Mo3 O12 Re1 (Im-3m)
functional: PBEsol
formation energy: -1.9 eV per atom

Co3 N1 Pt1 (P-4m2)
functional: PBEsol+SOC
remark: not the ground state
net magnetization: 0.0 Bohr magnetons per atom

Al5 Pt4 Ta1 (P4/mmm), using the TaNi4Al5 cell parameters
functional: r2SCAN
calculated band gap E_g: 0.0 eV

Ga2 Hf6 Pd1 (P-62m)
functional: PBEsol
electronic DOS in a window of about ±0.2 eV centered on the Fermi energy: 0.905 states/eV per atom

Co1 Cu2 I4 (Fmm2)
functional: LDA
remark: doubtful: it includes the strain energy of another functional's geometry
formation energy: -0.3 eV per atom

TaCoGa2 (Cmcm)
functional: vdW-DF2
electronic DOS in a window of about ±0.2 eV centered on the Fermi energy: 0.573 states/eV per atom

C18H14O2S2 (P-1)
functional: r2SCAN+rVV10
orientationally averaged effective hole mass (harmonic average): 1.513 m0

Co2 Ga2 Ir1 Mn2 Pd1 (P-4m2)
functional: optB86b-vdW
electronic DOS in a window of about ±0.2 eV centered on the Fermi energy: 0.363 states/eV per atom
DOS spin polarization near E_F: 63.58 %
largest on-site spin moment: 3.257 μB

Co1 Cu3 Pt4 (P4/mmm)
functional: LDA
net magnetization: 0.3 Bohr magnetons per atom

Anh-B (Mg14Si5O24), +1% isotropic strain within the (001) plane
functional: HSE06
calculated smallest direct gap: 6.614 eV
strain energy per atom: 2.069 meV/atom
mean in-plane stress σ_∥ (positive = tensile): 3.354 GPa

C3H9ClSi (P21/m), under 8 GPa
functional: r2SCAN+D3(BJ)-ATM
calculated band gap E_g: 6.5 eV

Ag3 Pt1 Sc4 (P4/mmm)
functional: MS-B86bl
calculated band gap E_g: 0.0 eV

hcp aluminum, under 5 GPa
functional: HSE06
electronic DOS in a window of about ±0.2 eV centered on the Fermi energy: 0.343 states/eV per atom
mean Fermi speed: 16.90 10⁵ m/s

Hf2 N2 Se1 (P63/mmc)
functional: r2SCAN
a: 3.607 Å
length of lattice vector c: 13.15 Å
theoretical density: 10.40 g cm⁻³
⟨d_NN⟩: 2.277 Å
shortest Hf–neighbor distance in the first coordination shell: 2.125 Å
longest center-to-vertex distance in the Hf coordination polyhedron: 2.155 Å

N4 W1 Zn3 (I-42m)
functional: r2SCAN
volume: 12 A^3/atom

Pt2 S8 Sn1 Ti1 (C2/m)
functional: LDA
remark: doubtful: it includes the strain energy of another functional's geometry
formation energy: -0.7 eV per atom